Simulation summary

HfCu3Se3S (space group R3m, rhombohedral) by PBEsol -> E_form -0.54 eV per atom
Ba2ZrPtO6 (space group Fm-3m) by r²SCAN-L -> computed direct gap Eg,dir 1.670 eV
Rh7In (space group Fm-3m) by PBEsol+SOC -> density of states N(E) averaged over approximately EF ± 0.2 eV 1.073 states/eV per atom
RbCrS2 (space group R3m, rhombohedral), +2% biaxial strain in the (10-10) plane, other dimensions held by r²SCAN (remark: without LO-TO splitting) -> highest-frequency Γ mode without LO–TO splitting 323 cm-1
orthorhombic Bi2SiO5 (space group Cmc2_1, orthorhombic) by r²SCAN -> mean clamped-ion dielectric constant 4.551, mean long-wavelength refractive index 2.133
Cs2Hg3Hf2S8 (space group P-1, triclinic) by HSE06 -> crystal density 5.232 g/cm^3, average distance from each atom to its closest neighbor 2.557 Å, lattice parameter a 6.797 Å, b lattice parameter 8.191 Å, c 9.359 Å, ⟨dNN⟩ (Hf site, 4-fold coordination) 2.398 Å
InSbTe3 (space group R3m, rhombohedral), +4.5% shear strain between [1-100] and [0001] by HSE06+D3(BJ) -> computed direct gap Eg,dir 0.880 eV
RbCsMgBr3Cl (space group Imm2, orthorhombic) by PBEsol -> incompressibility 19 GPa